Simulation summary

compound & space group & case & theory & remark & result \\
\hline
3C-silicon carbide & #216 & carbon vacancy defect, overall spin moment 1 μB when the defect charge is +1, 0 μB when it is 0 & HSE06 & - & ΔQ (+1/0) 1.90 amu^½ Å; largest atom displacement on changing charge state, +1/0 0.16 Å \\
monoclinic zirconia & #14 & vanadium-on-zirconium substitution, overall spin moment 1 μB when the defect charge is 0, 2 μB when it is -1 & r2SCAN & - & ΔQ (0/-1) 1.81 amu^½ Å; largest atom displacement on changing charge state, 0/-1 0.14 Å \\
diamond (carbon) & - & complex formed by the vacancy and boron at a substitutional site, overall spin moment 0 μB when the defect charge is +1, 1 μB when it is 0 & r2SCAN & - & ΔQ (+1/0) 0.34 amu^½ Å; largest atom displacement on changing charge state, +1/0 0.04 Å \\
β-gallium oxide & #12 & complex formed by an oxygen vacancy defect and a titanium-on-gallium substitution, with the Ga site 6-coordinated by O (⟨d⟩ = 2.00 Å) and the O site 3-coordinated by Ga (⟨d⟩ = 1.87 Å), net spin moment 1 μ_B at q = +2, 0 μ_B at q = +1, q = +2 metastable & HSE06 & one charge is never the lowest (negative U); the pair isn't bound at some charges & ΔQ (+2/+1) 3.56 amu^½ Å; largest atom displacement on changing charge state, +2/+1 0.26 Å \\
beta-silicon nitride & - & complex formed by a nitrogen vacancy defect and an oxygen-on-nitrogen substitution, N sites: CN = 3 to Si, d$_{avg}$ = 1.73 Å, and CN = 3 to Si, d$_{avg}$ = 1.74 Å, M = 1 μB (q = +1), 0 μB (q = 0) & r2SCAN & one charge is never the lowest (negative U) & ΔQ (+1/0) 1.70 amu^½ Å; largest atom displacement on changing charge state, +1/0 0.18 Å \\
zinc blende gallium arsenide & #216 & sodium-on-gallium substitution, overall spin moment 0 μB when the defect charge is 0, 1 μB when it is -1 & HISS & the spin is unsure; may be a broken-symmetry spin state & ΔQ (0/-1) 4.63 amu^½ Å; largest atom displacement on changing charge state, 0/-1 0.40 Å \\
InGaZnO4 & P2/m & W on In's site next to interstitial O, with its cations ordered, on the In site with 6 O neighbours at a mean 2.19 Å, net spin 1 μB at charge +2 and 0 μB at charge +1, in a metastable form at charge +2 & HSE06 & one charge is never the lowest (negative U) & ΔQ (+2/+1) 5.53 amu^½ Å; largest atom displacement on changing charge state, +2/+1 0.33 Å \\
Si-site vacancy close to the SiO$_2$/Si$_{0.75}$Ge$_{0.25}$(001) interface with relaxed Si$_{0.75}$Ge$_{0.25}$ & - & Si$_{0.75}$Ge$_{0.25}$ side of interface 1, d = 3.8 Å, NN = 1 Ge + 3 Si & HSE06 & one site in one model; one charge is only metastable; includes a wider rearrangement of the stack; the carrier is trapped on other atoms nearby; its rebonding leaves an atom further out short of a bond; the defect moves or rebonds away from this site; this method missed its lab check; includes rebonding & ΔQ (0/-2) 32.0 amu^½ Å \\
monoclinic HfO2 & P21/c & interstitial W, net spin 0 μB at charge +4 and 1 μB at charge +3 & DD-r²SCAN & the spin is unsure; an unsure charge correction & ΔQ (+4/+3) 2.39 amu^½ Å; largest atom displacement on changing charge state, +4/+3 0.14 Å \\
diamond cubic silicon & - & complex formed by oxygen in an interstitial position and zinc at a substitutional site, total spin moment of 0 μB in the 0 charge state and 1 μB in the -1 charge state, with a metastable structure in the 0 charge state & DD-r²SCAN & - & ΔQ (0/-1) 3.73 amu^½ Å; largest atom displacement on changing charge state, 0/-1 0.30 Å \\
α-alumina & #167 & tantalum in an interstitial position, total spin moment of 2 μB in the -1 charge state and 1 μB in the -2 charge state, with a metastable structure in the -2 charge state & r2SCAN & one charge is never the lowest (negative U); the spin is unsure & ΔQ (-1/-2) 1.73 amu^½ Å; largest atom displacement on changing charge state, -1/-2 0.14 Å \\
HZO & #7 & zinc-on-hafnium substitution, overall spin moment 1 μB when the defect charge is -1, 0 μB when it is -2 & HSE06 & one charge is never the lowest (negative U) & ΔQ (-1/-2) 3.03 amu^½ Å; largest atom displacement on changing charge state, -1/-2 0.21 Å \\
B on Si's site near the interface of SiO2 on Si3N4 & - & 0.8 Å into the amorphous SiO2 from interface 2, at a site bonded to 1 N + 3 O & HSE06 & one site in one model; one charge is only metastable; this method missed its lab check; includes rebonding & ΔQ (+1/0) 11.7 amu^½ Å \\
hexagonal gallium nitride & - & complex formed by a nitrogen interstitial and hydrogen in an interstitial position, overall spin moment 1 μB when the defect charge is +1, 0 μB when it is 0 & r2SCAN & - & ΔQ (+1/0) 2.29 amu^½ Å; largest atom displacement on changing charge state, +1/0 0.30 Å \\
low quartz (silica) & - & complex formed by a tin-on-silicon substitution and an aluminum-on-silicon substitution, total spin moment of 2 μB in the +1 charge state and 1 μB in the 0 charge state, with a metastable structure in the 0 charge state & HISS & - & ΔQ (+1/0) 3.41 amu^½ Å; largest atom displacement on changing charge state, +1/0 0.22 Å \\
wurtzite AlN & P63mc & Pd on Al's site, net spin 3 μB at charge 0 and 2 μB at charge -1 & r2SCAN & - & ΔQ (0/-1) 1.08 amu^½ Å; largest atom displacement on changing charge state, 0/-1 0.12 Å \\
rutile (titanium dioxide) & - & aluminum-on-titanium substitution, overall spin moment 2 μB when the defect charge is +1, 1 μB when it is 0 & DD-r²SCAN & depends on the cell's size & ΔQ (+1/0) 3.48 amu^½ Å; largest atom displacement on changing charge state, +1/0 0.24 Å \\